First-principles data

PBEsol on HSE06 geometries run on Si, silver on a lattice site (Ag_Si), charge +1, spin 1, about Cs symmetry, nucleus: Si with 4 Si at 2.35 to 2.36 Å, 6.79 Å from the atom with the most spin, mean of 5 alike (remark: the ground state is unsure; the isotropic part lacks core polarization) finished: Fermi-contact hyperfine coupling a for silicon-29 = -7.96 MHz, ²⁹Si dipolar hyperfine coupling T (A∥ = a_iso + 2T) = -2.05 MHz
HSE06 run on 4H-SiC (#186), magnesium–phosphorus complex (Mg_Si–P_C), 4H polytype, charge +2, spin 3/2, on the quasi-cubic site of C and the quasi-cubic site of Si, about C3v symmetry, nucleus: Si with 4 C at 1.85 to 1.88 Å, 1.85 Å from the atom with the most spin, mean of 6 alike (remark: the isotropic part lacks core polarization) finished: Fermi-contact hyperfine coupling a for silicon-29 = 10.5 MHz, ²⁹Si dipolar hyperfine coupling T (A∥ = a_iso + 2T) = -0.19 MHz